First-principles data

Compound	Symmetry	System	Functional	Calculated band gap Eg [eV]
Cd₂Ge₃O₈	C2/m, #12	[100] axis strained uniaxially by +1.2%	HSE06	3.5
BaGa₂GeO₆	R3̄, #148	ordered, space group R3̄, 67% unlike pairs	RS-DDH	6.3
Br₂Cl₄SeTl₂	I4/mmm, #139	+3% biaxial strain in (001), no Poisson relaxation	DSH	3.7
CaBi2O6	P-31m	-1% biaxial strain in the (10-10) plane	TM	1.5
SrPtMnGe2	I-4m2	-	MN15-L	0.0
Br₃Ge	R3̄, #148	-	HSE06+D3	3.9
AsNb₉O₂₅	P4/n, #85	[110] axis strained by +3%, remaining dimensions unchanged	HSE06	3.7
PbPt₆Ta	Amm2, #38	+1% biaxial strain in (100), no Poisson relaxation	HSE06	0.0